[B3LYP-D4/C-PCM] second transition state in the aqueous cleavage of the Si-C bond of Si(OSiH3)(OH)2-CH3 (a cluster model of a low-k organosilicate) by F⁻ with NH4⁺, 3 further explicit waters, etchant at 1 mol/L, its parts already together, associative path; at this point: Si-C breaks and H transfer: Si-C distance (bond to the leaving group) = 2.471 Å, magnitude of the imaginary frequency = 1197 cm-1